Simulation summary

a TaRh$_2$Ni(100) slab [I4/mmm, No. 139] (3.9 Å thick film) was studied in PBEsol, where its surface energy equals 2.71 J/m2.
Within MACE-MPA-0 (machine-learned potential), Ag6TeO6 [R-3] is found to have a shear modulus (Hill average) of 13.87 GPa, a Young's modulus (Hill average) of 38.16 GPa, an elastic constant C11 of 81.21 GPa, an elastic constant C12 of 40.72 GPa, an elastic constant C13 of 44.19 GPa and an elastic constant C33 of 52.84 GPa.